Calculated properties

Compound & Space group & Case & Theory & Remark & Substitution energy [eV] \\
\hline
monoclinic PdNb₂S₆ & C2/m, No. 12 & substitutional titanium impurity at the niobium site (Ti(Nb)), 1 out of 6 & TM & doubtful: it includes the strain energy of another functional's geometry & -0.1 \\